optB88-vdW//rev-vdW-DF2 gives the reaction MoCl5(g) + 5/2 H2(g) → Mo(s) + 5 HCl(g) (remark: this method missed its lab check, putting depositions too far uphill) a ΔE_elec of reaction of 1.02 eV, a ΔG at 200 °C with each gas at 1 bar of 0.02 eV, a ΔG at 300 °C with each gas at 1 bar of -0.20 eV and a ΔG at 400 °C with each gas at 1 bar of -0.40 eV.
HSE06 ΔSCF on r2SCAN+rVV10 geometries predicts that an F atom (bonded to C; one of 3 alike) of intact adsorbed CF3COOH on clean Si(100)-p(2×2) with buckled dimers (adsorption density 0.85 nm⁻²) (remark: not checked against measurements; at best metastable, as a reacted form is lower) has a F 1s binding energy minus that of F bonded to C in gaseous CF₃COOH of -1.85 eV.
RPBE//r2SCAN+rVV10 gives the reaction Sc(acac)3* → Sc vacancy + Sc(acac)3(g) at a top Sc atom (originally bonded to 6 F) on sixfold-coordinated site on ScF₃(100) (1.62 nm² slab cell) (remark: not checked against measurements; a state may be metastable; crowded by its periodic images; includes a rearrangement of the surface; the vacancy's form may be peculiar to r2SCAN+rVV10) an energy to desorb the etch product of 0.09 eV.
DD-PBE0 gives O interstitial defect in a low-density amorphous InGaZnO₄ network (5.24 g cm⁻³) (site where it relaxes to a peroxide ion in the 0 charge state, with one O coordinated to In at 2.14 and 2.15 Å and the other to Zn at 2.04 Å and In at 2.28 Å) (remark: a learned potential made the glass; not checked against measurements, and a related check on crystals missed; one site in one model; includes a lasting rearrangement of the glass) a (2-/0) transition level below the conduction band of 1.74 eV and a (2-/0) transition level above the valence band of 1.99 eV.
PBEsol ΔSCF on r2SCAN+rVV10 geometries predicts that a C atom (in C6H18HfN3; bonded to 3 H and N; one of 6 alike) of the adsorbed product of the step O-H* + HfCp(NMe2)3 → O-Hf(NMe2)3* + CpH on SiO₂(101) (α-cristobalite, single SiOH: 4.9 nm⁻²) (adsorption density 0.61 nm⁻²) (remark: not checked against measurements; the product may have lower forms) has a ΔBE(C 1s) vs. C bonded to 3 H and 1 N in HfCp(NMe2)3(g) of 0.02 eV.
PBE0-D3(BJ)//ωB97X-D3(BJ) gives the reaction Rh(CO)(PH₃)(g) → Rh(PH₃)(g) + CO(g) (remark: not checked against measurements) a dissociation energy at 0 K of 1.84 eV.
r2SCAN+rVV10 gives Ti-doped tetragonal ZrO₂ (P42/nmc) with 6.25% of the cation sites substituted (on a (001) polar-phase template at -2% epitaxial strain, in its own energetically favored orientation, one Zr₃₀Ti₂O₆₄ quasirandom configuration) an effective coordination number of titanium of 4.2, an average bond distance of Ti to its bonded neighbors of 1.881 Å, an effective coordination number of zirconium of 6.5, an average bond distance of Zr to its bonded neighbors of 2.137 Å, an effective coordination number of oxygen of 3.1 and an average bond distance of O to its bonded neighbors of 2.118 Å.
one-shot HSE06 on r2SCAN+rVV10 orbitals and geometries predicts that a T-phase (P42/nmc) HfO₂ (001) film with 6 layers of metal ions and vacuum on both sides (planes indexed in a 3.6 × 3.6 × 5.2 Å lattice, strained by +1.5% along both in-plane axes, bare surfaces) (remark: not checked against measurements) has an excess energy of the equally strained parent bulk over the zero-strain bulk monoclinic polymorph (P21/c) of 183.8 meV per cation.